Relaxed structures from a DFT study of Ta on Zn's site in MgZn3Se4 (P-43m)

They can include metastable forms and reference structures, such as a clean host or a free molecule. Learned potentials proposed many of the starting structures, and made any amorphous part.

A periodic cell (Mg6Se24TaZn17, charge +3), relaxed in r2SCAN:
48
Lattice="-5.7376 -5.7376 5.7376 -5.7376 5.7376 5.7376 -5.7376 0 -11.4751" pbc="T T T"
Se -7.208 1.506 -7.24
Zn -8.495 -2.728 -5.855
Mg -5.661 -0.022 -5.693
Zn -8.719 3.005 -5.625
Se -7.183 -1.471 -4.264
Se -10.015 1.468 -4.273
Se -10.016 -4.22 -4.226
Se -12.946 -1.497 -4.236
Zn -8.476 0.118 -2.98
Ta -11.481 -2.855 -2.861
Zn -2.872 -0.042 -2.868
Zn -11.474 2.874 -2.871
Zn -5.73 2.862 -2.828
Se -7.19 -4.246 -1.479
Se -10.006 -1.495 -1.497
Se -4.262 -1.473 -1.458
Se -12.934 1.472 -1.465
Se -10.021 4.239 -1.453
Se -7.208 1.476 -1.45
Mg -5.73 -0.008 -0.016
Mg -0.079 -0.018 -0.042
Zn -8.605 2.855 0.025
Zn -8.494 -3.002 0.138
Mg -11.512 0.051 0.06
Se -10.016 -4.268 1.51
Se -12.929 -1.467 1.49
Se -7.2 -1.453 1.462
Se -9.987 1.451 1.473
Se -4.288 1.49 1.478
Se -7.217 4.266 1.461
Zn -2.973 -0.117 2.705
Zn -5.746 -2.878 2.824
Zn -8.607 -0.024 2.868
Zn -11.41 2.858 2.872
Zn -5.802 2.86 2.864
Zn -14.24 -0.114 3.03
Se -7.2 -4.268 4.226
Se -4.287 -1.467 4.249
Se -10.019 -1.448 4.275
Se -7.224 1.449 4.264
Se -4.299 4.269 4.265
Zn -8.73 -3.006 5.591
Mg -5.704 0.047 5.681
Zn -8.607 2.851 5.711
Mg -11.49 -0.006 5.754
Se -10.006 1.475 7.185
Se -7.192 4.237 7.189
Zn -8.738 0.119 8.719

A periodic cell (Mg6Se24TaZn17, charge +1, atomic moments summing to 1.4 μB), relaxed in r2SCAN with forces of up to 0.22 eV/Å left:
48
Lattice="-5.7376 -5.7376 5.7376 -5.7376 5.7376 5.7376 -5.7376 0 -11.4751" pbc="T T T"
Se -7.271 1.426 -7.168
Zn -8.552 -2.831 -5.785
Mg -5.704 -0.02 -5.716
Zn -8.663 2.907 -5.69
Se -9.948 -4.308 -4.305
Se -7.195 -1.472 -4.268
Se -10.017 1.461 -4.261
Ta -11.478 -2.86 -2.867
Zn -8.546 0.044 -2.905
Zn -2.869 -0.006 -2.869
Zn -11.477 2.871 -2.868
Zn -5.729 2.862 -2.868
Se -7.185 -4.27 -1.471
Se -4.263 -1.467 -1.469
Se -12.937 1.461 -1.476
Se -7.2 1.48 -1.467
Se -10.003 4.263 -1.475
Se -9.942 -1.432 -1.427
Mg -11.482 0.033 0.032
Mg -5.741 -0.007 -0.011
Mg -0.037 -0.019 -0.02
Zn -8.605 2.866 0.004
Zn -8.537 -2.914 0.05
Se -10 -4.264 1.47
Se -12.931 -1.478 1.461
Se -7.198 -1.46 1.478
Se -9.995 1.474 1.475
Se -4.291 1.467 1.472
Se -7.216 4.27 1.469
Zn -2.934 -0.052 2.827
Zn -5.748 -2.874 2.867
Zn -14.282 -0.049 2.91
Zn -8.607 -0.005 2.868
Zn -11.453 2.868 2.873
Zn -5.76 2.869 2.863
Se -7.214 -4.262 4.267
Se -10.018 -1.459 4.258
Se -4.285 -1.479 4.28
Se -7.219 1.475 4.261
Se -4.285 4.266 4.27
Zn -8.679 -2.913 5.686
Mg -11.475 -0.008 5.75
Mg -5.735 0.033 5.707
Zn -8.61 2.866 5.731
Se -7.276 -1.432 7.164
Se -10.015 1.481 7.204
Se -7.212 4.261 7.213
Zn -8.671 0.044 8.641

A periodic cell (Mg6Se24TaZn17, charge -1, atomic moments summing to 1.4 μB), relaxed in r2SCAN with forces of up to 0.13 eV/Å left:
48
Lattice="-5.7376 -5.7376 5.7376 -5.7376 5.7376 5.7376 -5.7376 0 -11.4751" pbc="T T T"
Se -7.311 1.456 -7.137
Mg -5.74 -0.012 -5.756
Mg -11.46 -5.678 -5.736
Zn -8.674 -2.777 -5.697
Zn -8.758 2.83 -5.653
Se -10.064 -4.176 -4.193
Se -7.204 -1.429 -4.249
Se -10.107 1.409 -4.173
Zn -2.853 -0.037 -2.923
Zn -8.552 0.032 -2.849
Zn -11.557 2.897 -2.844
Ta -11.683 -2.573 -2.749
Zn -13.478 -0.801 -2.037
Se -4.278 -1.448 -1.51
Se -7.186 1.508 -1.47
Se -10.014 4.289 -1.495
Se -9.834 -1.431 -1.364
Se -13.016 1.621 -1.394
Mg -11.589 -0.072 -0.132
Zn -8.494 -2.922 0.044
Mg -5.733 0.004 -0.019
Zn -8.639 2.866 -0.014
Se -10.007 -4.272 1.438
Se -1.476 -1.438 1.422
Se -10.078 1.446 1.392
Se -4.26 1.483 1.422
Se -7.193 4.276 1.391
Se -13.008 -1.495 1.475
Se -7.184 -1.441 1.481
Zn -11.489 -2.853 2.82
Zn -5.654 -2.896 2.767
Zn -8.643 0.03 2.815
Zn -2.885 -0.022 2.833
Zn -11.469 2.862 2.844
Zn -5.735 2.892 2.822
Zn -14.356 0.019 2.851
Se -7.177 -4.305 4.162
Se -10.034 -1.453 4.202
Se -4.313 -1.416 4.244
Se -12.91 1.443 4.248
Se -7.263 1.53 4.2
Se -4.34 4.243 4.311
Zn -8.63 -2.94 5.554
Mg -5.789 0.08 5.646
Mg -11.383 0.062 5.765
Zn -8.697 2.849 5.768
Se -7.324 -1.438 6.912
Se -9.918 1.429 7.256

A periodic cell (Mg6Se24TaZn17, charge -1, atomic moments summing to 2.4 μB), relaxed in r2SCAN with forces of up to 0.16 eV/Å left:
48
Lattice="-5.7376 -5.7376 5.7376 -5.7376 5.7376 5.7376 -5.7376 0 -11.4751" pbc="T T T"
Zn -8.602 -0.003 -8.606
Se -7.287 1.461 -7.141
Se -10.066 4.238 -7.14
Mg -5.736 0.022 -5.76
Mg -11.467 -5.662 -5.696
Zn -8.651 -2.844 -5.686
Zn -8.718 2.797 -5.667
Se -7.183 -1.451 -4.265
Se -10.07 -4.165 -4.186
Se -10.08 1.389 -4.189
Zn -2.864 -0.062 -2.899
Zn -11.513 2.892 -2.851
Ta -11.705 -2.483 -2.781
Zn -8.556 -0.019 -2.831
Zn -13.834 -0.508 -2.476
Se -7.161 -4.282 -1.461
Se -4.271 -1.477 -1.467
Se -7.187 1.49 -1.474
Se -10.01 4.29 -1.491
Se -12.952 1.537 -1.401
Se -9.817 -1.451 -1.306
Mg -11.512 -0.062 -0.057
Mg -5.741 -0.004 -0.003
Zn -8.633 2.863 -0.028
Zn -8.479 -2.913 0.092
Se -13.023 -1.47 1.447
Se -10.033 1.46 1.43
Se -4.262 1.478 1.434
Se -7.201 4.266 1.403
Se -9.997 -4.284 1.47
Se -7.14 -1.459 1.532
Se -1.467 -1.451 1.453
Zn -11.524 -2.86 2.788
Zn -5.654 -2.924 2.83
Zn -8.606 0.024 2.837
Zn -5.731 2.899 2.82
Zn -14.357 0.06 2.852
Zn -11.466 2.862 2.859
Se -7.202 -4.318 4.197
Se -10.085 -1.44 4.151
Se -7.233 1.539 4.209
Se -4.263 -1.462 4.264
Zn -8.73 -2.952 5.511
Mg -5.748 0.064 5.624
Mg -11.393 0.043 5.771
Zn -8.657 2.835 5.789
Se -7.399 -1.413 6.822
Se -9.912 1.404 7.283

A periodic cell (Mg6Se24TaZn17, charge -3, atomic moments summing to 1.3 μB), relaxed in r2SCAN:
48
Lattice="-5.7376 -5.7376 5.7376 -5.7376 5.7376 5.7376 -5.7376 0 -11.4751" pbc="T T T"
Se -10.019 -1.396 -7.178
Se -7.224 1.521 -7.247
Zn -8.614 2.988 -5.827
Mg -11.412 -5.684 -5.725
Mg -5.797 0.046 -5.749
Zn -8.614 -2.757 -5.639
Mg -11.462 -0.029 -5.54
Se -10.039 1.723 -4.326
Se -10.011 -4.208 -4.217
Se -7.197 -1.373 -4.182
Se -4.294 1.405 -4.193
Zn -9.568 -0.648 -3.578
Zn -2.868 -0.087 -2.874
Zn -5.858 2.859 -2.851
Zn -11.478 3.02 -2.866
Ta -11.476 -2.28 -2.834
Zn -13.397 -0.649 -2.143
Se -7.299 1.442 -1.547
Se -4.285 -1.481 -1.444
Se -12.92 1.737 -1.407
Se -9.978 4.364 -1.432
Se -9.745 -1.576 -1.099
Mg -11.508 -0.042 -0.211
Mg -5.862 0.016 -0.074
Zn -8.574 2.826 -0.054
Zn -8.432 -3.053 0.209
Se -12.937 -1.409 1.444
Se -1.497 -1.375 1.427
Se -4.343 1.426 1.416
Se -10.04 1.462 1.423
Se -7.195 4.25 1.438
Se -7.145 -1.457 1.57
Zn -14.322 0.04 2.848
Zn -11.477 2.868 2.846
Zn -5.617 -2.875 2.853
Zn -2.902 0.032 2.866
Zn -8.615 0.052 2.87
Zn -5.735 2.864 2.881
Se -7.173 -4.339 4.181
Se -10.071 -1.462 4.176
Se -12.853 1.413 4.302
Se -7.184 1.466 4.304
Zn -8.732 -3.031 5.514
Mg -11.35 0.015 5.817
Zn -8.644 2.829 5.783
Se -7.466 -1.557 6.864
Se -9.915 1.452 7.282
Se -10.031 -1.381 9.925

A periodic cell (Mg6Se24TaZn17, charge -2, atomic moments summing to 0.7 μB), relaxed in r2SCAN with forces of up to 0.17 eV/Å left:
48
Lattice="-5.7376 -5.7376 5.7376 -5.7376 5.7376 5.7376 -5.7376 0 -11.4751" pbc="T T T"
Se -7.223 1.522 -7.263
Se -10.011 -1.404 -7.196
Zn -8.619 2.96 -5.802
Mg -11.422 -5.689 -5.738
Zn -8.602 -2.773 -5.672
Mg -5.793 0.052 -5.743
Mg -11.449 0.036 -5.636
Se -10.029 1.68 -4.308
Se -9.994 -4.222 -4.215
Se -7.205 -1.387 -4.209
Se -4.295 1.419 -4.192
Zn -9.56 -0.693 -3.64
Zn -5.732 -2.849 -2.885
Ta -11.47 -2.3 -2.86
Zn -2.87 -0.086 -2.869
Zn -11.477 3.001 -2.869
Zn -5.842 2.86 -2.825
Zn -13.393 -0.693 -2.095
Se -7.302 1.455 -1.542
Se -4.287 -1.467 -1.439
Se -12.927 1.686 -1.428
Se -10 4.342 -1.419
Se -9.805 -1.513 -1.11
Mg -11.514 0.032 -0.103
Mg -5.857 0.036 -0.079
Zn -8.558 2.836 -0.04
Zn -8.461 -3.056 0.187
Se -1.478 -1.395 1.418
Se -4.347 1.433 1.439
Se -7.191 4.269 1.438
Se -7.167 -1.466 1.523
Se -12.944 -1.411 1.461
Se -10.015 1.481 1.458
Zn -5.631 -2.876 2.826
Zn -2.891 0.001 2.837
Zn -14.323 -0.002 2.898
Zn -8.613 0.019 2.87
Zn -5.746 2.885 2.879
Se -7.182 -4.316 4.19
Se -10.05 -1.467 4.22
Se -12.868 1.435 4.295
Se -7.204 1.484 4.276
Zn -8.747 -3.053 5.554
Mg -11.36 0.039 5.818
Zn -8.659 2.836 5.776
Se -7.405 -1.516 6.857
Se -9.912 1.454 7.279
Se -10.011 -1.391 9.945

A periodic cell (Mg6Se24TaZn17, charge -2, atomic moments summing to 1.9 μB), relaxed in r2SCAN with forces of up to 0.22 eV/Å left:
48
Lattice="-5.7376 -5.7376 5.7376 -5.7376 5.7376 5.7376 -5.7376 0 -11.4751" pbc="T T T"
Se -7.373 1.455 -7.204
Mg -5.759 0.082 -5.835
Mg -11.452 -5.643 -5.699
Zn -8.657 -2.774 -5.668
Zn -8.772 2.818 -5.696
Se -7.158 -1.387 -4.281
Se -10.037 -4.163 -4.174
Se -10.139 1.419 -4.196
Zn -2.864 -0.051 -2.937
Zn -8.528 0.078 -2.911
Zn -11.572 2.931 -2.827
Ta -11.524 -2.475 -2.565
Zn -13.496 -0.817 -2.082
Se -4.289 -1.462 -1.518
Se -7.171 1.538 -1.495
Se -10.012 4.315 -1.499
Se -13.021 1.662 -1.395
Se -9.611 -1.348 -1.253
Mg -11.627 -0.162 -0.257
Mg -5.782 -0.021 -0.043
Zn -8.662 2.857 -0.037
Zn -8.404 -2.962 0.084
Se -9.998 -4.266 1.436
Se -1.496 -1.42 1.422
Se -10.096 1.416 1.35
Se -4.323 1.453 1.405
Se -7.209 4.249 1.392
Se -13.031 -1.493 1.461
Se -7.144 -1.454 1.541
Zn -5.646 -2.92 2.831
Zn -11.49 -2.813 2.791
Zn -14.337 0.048 2.834
Zn -2.946 -0.036 2.845
Zn -8.646 0.053 2.8
Zn -11.453 2.857 2.799
Zn -5.748 2.87 2.841
Se -7.205 -4.335 4.169
Se -10.039 -1.442 4.171
Se -12.855 1.432 4.248
Se -7.269 1.517 4.225
Se -4.336 -1.43 4.295
Se -4.362 4.264 4.303
Zn -8.68 -2.958 5.554
Mg -5.87 -0.002 5.721
Mg -11.372 0.029 5.776
Zn -8.695 2.86 5.765
Se -7.352 -1.576 6.95
Se -9.931 1.437 7.25

A periodic cell (Mg6Se24TaZn17, atomic moments summing to 1.9 μB), relaxed in r2SCAN with forces of up to 0.19 eV/Å left:
48
Lattice="-5.7376 -5.7376 5.7376 -5.7376 5.7376 5.7376 -5.7376 0 -11.4751" pbc="T T T"
Se -7.219 -1.458 -9.99
Se -10.027 -1.495 -7.161
Se -7.358 1.438 -7.155
Zn -8.511 -2.849 -5.77
Mg -5.723 0.032 -5.769
Mg -11.493 -5.708 -5.709
Mg -11.495 -0.023 -5.699
Zn -8.706 2.881 -5.703
Se -9.851 -4.307 -4.323
Se -7.157 -1.449 -4.284
Se -10.029 1.442 -4.233
Ta -11.474 -2.901 -2.876
Zn -8.526 0.027 -2.882
Zn -2.869 -0.002 -2.868
Zn -11.476 2.868 -2.869
Se -7.162 -4.278 -1.476
Se -4.261 -1.469 -1.47
Se -12.926 1.448 -1.501
Se -7.178 1.505 -1.471
Se -9.996 4.279 -1.483
Se -9.872 -1.444 -1.447
Zn -8.523 -2.893 0.023
Mg -11.462 -0.024 -0.037
Mg -5.751 -0.008 -0.015
Zn -8.611 2.868 -0.004
Se -12.927 -1.499 1.426
Se -9.984 -4.264 1.453
Se -7.195 -1.453 1.492
Se -10.008 1.461 1.452
Se -4.314 1.458 1.476
Se -7.216 4.267 1.471
Zn -11.46 -2.867 2.842
Zn -5.756 -2.861 2.894
Zn -14.257 -0.049 2.877
Zn -8.61 0.012 2.87
Zn -2.954 -0.046 2.863
Zn -11.454 2.87 2.857
Zn -5.758 2.87 2.88
Se -10.026 -1.454 4.245
Se -7.231 -4.259 4.285
Se -7.207 1.462 4.284
Se -4.319 4.287 4.286
Zn -8.696 -2.888 5.714
Zn -8.602 2.869 5.74
Mg -11.465 -0.007 5.755
Se -7.35 -1.44 7.185
Se -10.038 1.509 7.208
Zn -8.689 0.033 8.621

A periodic cell (Mg6Se24TaZn17, charge +2, atomic moments summing to 0.7 μB), relaxed in r2SCAN:
48
Lattice="-5.7376 -5.7376 5.7376 -5.7376 5.7376 5.7376 -5.7376 0 -11.4751" pbc="T T T"
Se -7.255 1.485 -7.239
Zn -8.526 -2.791 -5.818
Mg -5.681 -0.006 -5.725
Zn -8.683 2.953 -5.669
Se -7.179 -1.464 -4.284
Se -10.019 1.465 -4.278
Se -9.958 -4.246 -4.24
Zn -8.516 0.078 -2.952
Ta -11.478 -2.861 -2.869
Zn -2.871 -0.04 -2.872
Zn -11.471 2.876 -2.874
Zn -5.726 2.859 -2.847
Se -7.179 -4.263 -1.48
Se -9.954 -1.488 -1.501
Se -4.265 -1.481 -1.466
Se -12.924 1.464 -1.472
Se -7.204 1.473 -1.465
Se -10.01 4.25 -1.464
Mg -11.489 0.023 0.029
Mg -5.736 -0.012 -0.019
Mg -0.051 -0.002 -0.02
Zn -8.602 2.856 0.011
Zn -8.525 -2.965 0.082
Se -10.008 -4.274 1.49
Se -12.925 -1.473 1.472
Se -7.2 -1.464 1.46
Se -9.988 1.448 1.463
Se -4.292 1.469 1.475
Se -7.209 4.258 1.463
Zn -5.748 -2.882 2.842
Zn -2.937 -0.087 2.767
Zn -8.607 -0.026 2.865
Zn -11.432 2.859 2.857
Zn -5.778 2.857 2.872
Zn -14.269 -0.075 2.959
Se -7.206 -4.275 4.241
Se -10.013 -1.462 4.273
Se -4.285 -1.478 4.259
Se -7.219 1.444 4.266
Se -4.295 4.277 4.273
Zn -8.69 -2.968 5.648
Mg -5.717 0.02 5.702
Zn -8.604 2.85 5.717
Mg -11.478 -0.009 5.753
Se -7.255 -1.491 7.227
Se -10.005 1.473 7.196
Se -7.195 4.247 7.189
Zn -8.687 0.073 8.675

A periodic cell (Mg6Se24TaZn17, atomic moments summing to 1.9 μB), relaxed in r2SCAN with forces of up to 0.20 eV/Å left:
48
Lattice="-5.7376 -5.7376 5.7376 -5.7376 5.7376 5.7376 -5.7376 0 -11.4751" pbc="T T T"
Se -7.251 1.48 -7.22
Zn -8.516 -2.808 -5.845
Mg -5.755 0.019 -5.773
Zn -8.649 2.841 -5.735
Se -9.744 -4.511 -4.52
Se -7.2 -1.46 -4.283
Se -10.025 1.435 -4.274
Ta -11.261 -3.1 -3.095
Zn -8.61 -0.006 -2.865
Zn -2.872 -0.017 -2.887
Zn -5.709 2.818 -2.883
Zn -11.466 2.856 -2.905
Se -7.204 -4.28 -1.481
Se -10.019 -1.468 -1.463
Se -4.275 -1.481 -1.489
Se -12.918 1.454 -1.526
Se -7.21 1.459 -1.475
Se -10.018 4.254 -1.478
Zn -8.607 -2.876 -0.009
Mg -11.502 -0.008 -0.006
Mg -5.755 -0.027 -0.018
Zn -8.617 2.855 -0.009
Se -9.995 -4.295 1.442
Se -12.906 -1.547 1.449
Se -4.294 1.446 1.443
Se -7.226 -1.475 1.462
Se -1.488 -1.475 1.468
Se -10.016 1.453 1.455
Se -7.219 4.246 1.461
Zn -11.475 2.854 2.847
Zn -5.758 -2.878 2.855
Zn -14.243 -0.124 2.909
Zn -8.622 -0.01 2.865
Zn -2.901 -0.005 2.863
Zn -5.758 2.829 2.855
Se -4.292 4.223 4.236
Se -7.232 -4.265 4.256
Se -10.025 -1.476 4.256
Se -4.296 -1.473 4.259
Se -7.225 1.447 4.274
Zn -8.639 -2.869 5.732
Mg -11.487 -0.013 5.739
Zn -8.618 2.863 5.729
Mg -5.799 5.669 5.66
Mg -5.777 -0.035 5.758
Se -7.259 -1.488 7.23
Se -10.031 1.476 7.194
Zn -8.65 -0.002 8.601

A periodic cell (Mg6Se24TaZn17, charge -1, atomic moments summing to 1.4 μB), relaxed in r2SCAN with forces of up to 0.20 eV/Å left:
48
Lattice="-5.7376 -5.7376 5.7376 -5.7376 5.7376 5.7376 -5.7376 0 -11.4751" pbc="T T T"
Se -7.364 1.462 -7.134
Mg -5.752 0.016 -5.783
Zn -8.669 -2.752 -5.719
Zn -8.804 2.858 -5.644
Se -7.205 -1.402 -4.276
Se -10.063 -4.174 -4.232
Se -10.144 1.419 -4.185
Zn -2.88 -0.025 -2.943
Zn -8.56 0.058 -2.884
Zn -11.598 2.914 -2.841
Ta -11.69 -2.57 -2.735
Zn -13.522 -0.82 -2.044
Se -4.293 -1.451 -1.535
Se -7.204 1.525 -1.492
Se -10.038 4.309 -1.519
Se -9.809 -1.414 -1.376
Se -13.047 1.625 -1.412
Mg -11.619 -0.099 -0.192
Mg -5.76 0.002 -0.054
Zn -8.492 -2.933 0.028
Zn -8.668 2.885 -0.041
Se -10.025 -4.25 1.427
Se -1.5 -1.421 1.408
Se -10.096 1.442 1.35
Se -4.301 1.484 1.403
Se -7.223 4.281 1.379
Se -13.036 -1.467 1.466
Se -7.201 -1.438 1.456
Zn -5.679 -2.882 2.755
Zn -11.511 -2.819 2.807
Zn -8.669 0.039 2.782
Zn -2.924 -0.02 2.805
Zn -11.472 2.87 2.799
Zn -5.776 2.89 2.812
Zn -14.355 0.052 2.851
Se -7.204 -4.292 4.146
Se -10.045 -1.445 4.181
Se -4.333 -1.405 4.238
Se -12.889 1.457 4.237
Se -7.29 1.526 4.178
Se -4.377 4.246 4.301
Zn -8.666 -2.949 5.544
Mg -5.819 0.075 5.64
Mg -5.75 -5.663 5.723
Zn -8.709 2.86 5.736
Mg -11.39 0.054 5.759
Se -7.37 -1.431 6.908
Se -9.946 1.457 7.23

A periodic cell (Mg6Se24TaZn17, atomic moments summing to 1.9 μB), relaxed in r2SCAN with forces of up to 0.24 eV/Å left:
48
Lattice="-5.7376 -5.7376 5.7376 -5.7376 5.7376 5.7376 -5.7376 0 -11.4751" pbc="T T T"
Se -7.234 -1.468 -9.969
Se -7.333 1.443 -7.208
Se -10.026 -1.506 -7.14
Mg -5.702 0.057 -5.82
Mg -11.514 -5.68 -5.654
Zn -8.513 -2.868 -5.747
Zn -8.702 2.862 -5.73
Se -9.879 -4.293 -4.268
Se -7.129 -1.437 -4.313
Se -10.031 1.429 -4.251
Ta -11.483 -2.791 -2.869
Zn -8.516 0.012 -2.91
Zn -2.869 -0.006 -2.87
Zn -11.475 2.862 -2.868
Se -4.259 -1.466 -1.464
Se -12.922 1.432 -1.485
Se -7.179 1.49 -1.489
Se -9.979 4.272 -1.506
Se -9.825 -1.448 -1.41
Zn -8.491 -2.91 0.047
Mg -11.433 -0.019 -0.017
Mg -5.76 -0.014 -0.013
Zn -8.604 2.868 -0.02
Se -9.978 -4.274 1.446
Se -12.929 -1.507 1.403
Se -7.174 -1.462 1.516
Se -9.988 1.471 1.456
Se -4.334 1.462 1.478
Se -7.219 4.269 1.463
Zn -11.465 -2.877 2.817
Zn -11.441 2.886 2.849
Zn -5.754 -2.875 2.921
Zn -14.236 -0.037 2.866
Zn -8.607 0 2.869
Zn -2.971 -0.042 2.873
Zn -5.77 2.885 2.885
Se -10.046 -1.461 4.221
Se -7.24 -4.272 4.293
Se -12.877 1.466 4.261
Se -7.226 1.473 4.279
Se -4.347 4.3 4.316
Zn -8.729 -2.909 5.689
Mg -11.455 -0.012 5.754
Mg -5.785 -0.017 5.754
Zn -8.612 2.87 5.756
Se -7.398 -1.442 7.144
Se -10.037 1.496 7.227
Zn -8.698 0.018 8.649

A periodic cell (Mg12Se48TaZn35, charge +3), relaxed in r2SCAN:
96
Lattice="5.7376 11.4751 5.7376 5.7376 5.7376 -11.4751 -5.7376 11.4751 -5.7376" pbc="T T T"
Se 1.465 18.725 -15.706
Zn 2.996 17.064 -14.177
Se 4.256 12.937 -12.942
Se 1.45 15.702 -12.928
Zn 2.893 14.336 -11.445
Mg 0.053 17.172 -11.429
Zn 3.012 19.941 -11.316
Se 4.277 9.975 -9.965
Se 1.449 12.947 -10.018
Se 7.194 12.993 -10.015
Se -1.488 15.757 -10.025
Se 4.274 15.757 -10.012
Se 1.456 18.676 -9.976
Se 4.277 21.507 -10.004
Ta 5.736 8.609 -8.606
Zn -0.009 14.379 -8.617
Zn 5.746 14.408 -8.594
Zn 2.881 17.192 -8.588
Zn 0.015 20.091 -8.551
Zn 5.734 20.069 -8.615
Zn 2.851 22.95 -8.6
Zn 5.738 25.764 -8.608
Zn 2.733 11.646 -8.446
Se 7.197 9.978 -7.253
Se 4.27 7.247 -7.247
Se 1.441 10.009 -7.209
Se -1.473 12.948 -7.224
Se 4.284 12.994 -7.192
Se 1.465 15.741 -7.209
Se 7.223 15.771 -7.203
Se 4.265 18.69 -7.219
Se 1.48 21.489 -7.198
Se 7.2 21.504 -7.224
Se 4.268 24.406 -7.215
Zn -2.737 14.512 -5.891
Zn 8.464 19.93 -5.915
Zn 8.589 14.342 -5.756
Mg 5.71 17.212 -5.756
Mg 11.421 17.174 -5.787
Zn 2.882 25.798 -5.757
Mg -0.022 11.498 -5.721
Mg 5.68 11.528 -5.69
Zn 2.859 14.387 -5.705
Mg 0.035 17.238 -5.742
Zn 2.869 20.076 -5.743
Mg 5.718 22.938 -5.739
Zn 2.739 8.766 -5.579
Se 1.454 7.203 -4.271
Se -1.476 9.999 -4.274
Se 1.48 12.938 -4.277
Se 7.216 12.943 -4.281
Se -1.439 15.743 -4.261
Se 10.028 15.713 -4.279
Se 4.274 15.759 -4.26
Se 1.472 18.702 -4.259
Se 7.181 18.702 -4.269
Se 4.251 21.494 -4.273
Se 4.29 10.018 -4.231
Zn 8.459 17.053 -3.035
Zn -2.721 17.39 -3.023
Zn 2.899 5.773 -2.873
Zn 0.072 14.349 -2.869
Zn 5.726 14.34 -2.884
Zn 2.863 17.225 -2.879
Zn 0.024 20.111 -2.863
Zn 5.671 20.097 -2.875
Zn 2.847 22.961 -2.892
Zn 0 8.618 -2.847
Zn 2.879 11.511 -2.837
Se 1.454 4.289 -1.512
Se 4.272 7.213 -1.456
Se 1.477 10.015 -1.481
Se -1.441 12.955 -1.475
Se 4.287 12.954 -1.464
Se 1.492 15.748 -1.472
Se 7.203 15.735 -1.465
Se -1.448 18.696 -1.453
Se 4.259 18.69 -1.47
Se 1.486 21.503 -1.453
Mg 0.059 5.795 -0.047
Zn 2.89 8.649 -0.011
Mg 0.037 11.472 0.013
Mg 5.743 11.475 -0.003
Zn 2.877 14.336 -0.009
Mg 0.026 17.2 -0.014
Mg 5.724 17.221 -0.023
Zn 2.852 20.064 -0.005
Se 7.213 12.952 1.448
Se 4.273 15.751 1.446
Se 4.286 10.008 1.471
Se 1.479 12.957 1.47
Se 1.471 18.673 1.463
Zn 2.874 11.469 2.833
Zn 5.743 14.352 2.802
Zn 2.883 17.206 2.836
Se 4.296 12.948 4.228

A periodic cell (Mg12Se48TaZn35, charge +1, atomic moments summing to 1.4 μB), relaxed in r2SCAN with forces of up to 0.17 eV/Å left:
96
Lattice="5.7376 11.4751 5.7376 5.7376 5.7376 -11.4751 -5.7376 11.4751 -5.7376" pbc="T T T"
Se 4.259 12.946 -12.946
Se 1.465 15.745 -12.945
Zn 2.869 14.346 -11.475
Mg 0.024 17.173 -11.428
Zn 2.926 20.043 -11.415
Se 4.221 10.036 -10.034
Se 1.461 12.951 -10.014
Se -1.482 15.736 -9.997
Se 4.267 15.743 -10.014
Se 1.47 18.681 -9.996
Se 4.28 21.491 -9.995
Se 7.206 24.421 -10.005
Ta 5.744 8.616 -8.601
Zn 2.816 11.529 -8.564
Zn -0.002 14.345 -8.603
Zn 5.734 14.355 -8.612
Zn 2.875 17.199 -8.605
Zn -0.002 20.075 -8.589
Zn 5.735 20.066 -8.604
Zn 2.864 22.947 -8.601
Zn 5.732 25.807 -8.606
Se 4.218 7.173 -7.168
Se 1.46 10.007 -7.204
Se 7.262 10.044 -7.171
Se -1.464 12.935 -7.214
Se 4.273 12.952 -7.207
Se 1.47 15.737 -7.211
Se 7.202 15.746 -7.21
Se 4.266 18.676 -7.211
Se 1.468 21.477 -7.208
Se 7.198 21.489 -7.213
Se 4.266 24.419 -7.205
Zn -2.809 14.388 -5.788
Zn 8.551 20.039 -5.79
Zn 2.814 8.645 -5.677
Mg 0.002 11.483 -5.732
Mg 5.712 11.514 -5.697
Zn 2.864 14.345 -5.734
Zn 8.594 14.347 -5.748
Mg 0.015 17.215 -5.746
Mg 5.726 17.205 -5.743
Zn 2.866 20.073 -5.744
Mg 5.728 22.947 -5.736
Se 1.456 7.197 -4.257
Se -1.459 9.997 -4.282
Se 4.272 10.005 -4.258
Se -4.21 12.911 -4.299
Se 1.473 12.941 -4.269
Se 7.213 12.953 -4.263
Se -1.448 15.746 -4.268
Se 4.267 15.738 -4.27
Se 10.005 15.741 -4.271
Se 1.47 18.678 -4.272
Se 7.19 18.683 -4.27
Se 4.263 21.476 -4.273
Zn 2.869 5.737 -2.861
Zn -0.003 8.608 -2.864
Zn 2.861 11.473 -2.861
Zn 0.021 14.342 -2.866
Zn 5.722 14.337 -2.866
Zn 2.864 17.205 -2.875
Zn 8.547 17.161 -2.906
Zn -2.806 17.267 -2.909
Zn 0.004 20.079 -2.883
Zn 5.715 20.083 -2.866
Zn 2.864 22.945 -2.88
Zn -2.801 11.423 -2.825
Se 1.463 4.269 -1.47
Se 4.266 7.199 -1.464
Se 1.467 10 -1.473
Se -1.45 12.943 -1.459
Se 4.266 12.935 -1.469
Se 1.474 15.74 -1.471
Se 7.194 15.734 -1.459
Se -1.455 18.69 -1.46
Se 4.265 18.676 -1.472
Se 1.477 21.475 -1.476
Mg 0.027 5.778 -0.032
Zn 2.874 8.611 -0.009
Mg 0.016 11.466 0.008
Mg 5.735 11.468 -0.002
Zn 2.867 14.335 -0.007
Zn 8.6 14.332 0.004
Mg 0.014 17.209 -0.001
Mg 5.725 17.21 0.001
Zn 2.868 20.069 -0.006
Se 1.472 7.215 1.469
Se 4.269 10.002 1.467
Se 1.47 12.944 1.469
Se 7.199 12.94 1.47
Se 4.265 15.737 1.466
Zn 2.863 11.464 2.857
Zn 5.734 14.343 2.857
Zn 2.869 17.206 2.859
Se 4.268 12.94 4.261
Mg 5.715 11.438 5.698
